{"compound": "BiTiLa2O6", "space_group": "P4/mmm", "system": "under an applied pressure of 5 GPa", "method": "SevenNet-0 (machine-learned potential)", "volume [Å³ per atom]": 14.6}
{"compound": "TiWO4", "space_group": "Cmmm", "system": "uniaxial strain ∥ [001]: +0.5%", "method": "PBEsol", "longest distance from Ti to its first shell of neighbours [Å]": 1.995, "mean transverse strain [%]": -0.147}
{"compound": "SnSb2Te4", "system": "sheet, +2% biaxial strain in its plane", "method": "HSE06@PBE", "electron affinity [eV]": 4.33}
{"compound": "NiCoPd2", "space_group": "Fm-3m", "system": "under an applied pressure of 6 GPa", "method": "PBE", "magnetic moment [μB per atom]": 0.84}
{"compound": "YNaSeTe", "space_group": "R3m", "method": "PBEsol", "formation energy [eV per atom]": -1.57}
{"compound": "NiCoB", "space_group": "Fmmm", "system": "under an applied pressure of 16 GPa", "method": "PBE", "density of states within about 0.2 eV of the Fermi level [states/eV per atom]": 0.744, "spin polarisation near the Fermi level [%]": -8.28, "largest spin moment on one atom [μB]": 0.504}
{"compound": "Cd3S2Te", "space_group": "I-4m2", "method": "PBEsol", "computed smallest direct gap [eV]": 0.506}
{"compound": "PdFe2Ru", "space_group": "P4/mmm", "method": "PBE", "remark": "doubtful", "density of states within about 0.4 eV of the Fermi level [states/eV per atom]": 1.236, "largest spin moment on one atom [μB]": 2.985}